Computed values

Compound & Space group & System & Theory & Remark & Result \\
\hline
In₄Sn₃O₁₂(0 1 1̄) surface & P1 & top layer 2 O, then O, 2 O and InO, from the bulk band edges & r2SCAN & - & E_vac − E_VBM 7.4 eV \\
Si2N2O & Cmc21 & F on O's site next to a vacancy of Si & PBE0 & F_O–v_Si(-3) may not be converged; the host may rearrange around v_Si(-2); v_Si can rearrange into a lower defect & pairing energy ((F_O-V_Si)′′′ from F_O′ + V_Si′′, positive if bound) 5.05 eV \\
Ti₆Sn₂N(101̄1) surface & P3̄m1 & top layer 2 Ti, then TiSn & r2SCAN & - & direction-averaged surface stress (tensile positive) 0.2 N/m \\
ordered Mg₀.₅Zn₀.₅Se & Pmn2₁ & Se self-interstitial (Seᵢ), in the growth that favours it most & r2SCAN+rVV10 with HSE06 band edges & - & E_form (EF at midgap) 1.47 eV \\
ScFe₆Ge₄(0001) surface & R3̄m & top layer Ge, then 3 Fe & r2SCAN & - & γ_surf 1.6 J m-2 \\
Zr3O3N2 & Cm & N vacancy, site 2a at 0.56 0 0.36 & r2SCAN with HSE06 band edges & further charges may be stable & emission linewidth at 300 K for electron capture by the +3 charge state 0.54 eV \\
RuSb(1 0 0) surface & Pnma & top layer Sb, then Sb & r2SCAN & - & E_vac − EF 4.7 eV \\
orthorhombic FeGaO₃(1 0 0) surface & - & top layer O (out of 3 O), then 2 O (out of 3 O) and Fe₂Ga₂O₃, from the bulk band edges & r2SCAN+U & - & electron affinity 4.7 eV \\
NiSi2 & Fm-3m & Ni and Si on each other's sites, charge: 0 & r2SCAN & - & energy cost of swapping two nearby atoms 1.89 eV \\
ordered ZnGe₀.₅Si₀.₅N₂ & P2₁ & H interstitial (Hᵢ), in the growth that favours it most & r2SCAN with HSE06 band edges & - & E_form (EF at midgap) 1.50 eV \\
K5Na3Mo4O16 & P1 & K on Na's site, site 1a at 0.34 0.67 0.68 & HSE06 & - & E(2+/+) - E_VBM 0.50 eV; E_CBM - E(2+/+) 5.37 eV; E(+/0) - E_VBM 0.67 eV; E_CBM - E(+/0) 5.21 eV \\
BeSe(1 0 0) surface & P4₂/mnm & top layer Be, then Se & r2SCAN & - & direction-averaged surface stress (tensile positive) 0.6 N/m \\
chalcostibite CuSbS₂ & Pnma & Cu antisite on the Sb site (Cu_Sb), in the growth that favours it most & r2SCAN+rVV10 with HSE06 band edges & further charges may be stable & E_form (EF at midgap) 0.52 eV \\
defect chalcopyrite ZnIn₂Se₄ & - & neutral vacancy on the Se sublattice (V_Se), Se-rich & r2SCAN+rVV10 & - & defect formation enthalpy ΔHf 2.2 eV \\
α-Al₂O₃ & R3̄c & Ca–La defect pair (Ca_Al–La_Al) & HSE06 & - & pairing energy ((Ca_Al-La_Al)•• from Ca_Al• + La_Al•, positive if bound) 0.42 eV; pairing energy ((Ca_Al-La_Al)× from Ca_Al× + La_Al×, positive if bound) 0.73 eV; pairing energy ((Ca_Al-La_Al)′ from Ca_Al′ + La_Al×, positive if bound) 0.19 eV \\
Dion–Jacobson layered perovskite CsBa₂Ta₃O₁₀ & - & O self-interstitial (Oᵢ), in the growth that favours it most & r2SCAN with HSE06 band edges & - & E_form (EF at midgap) 1.88 eV \\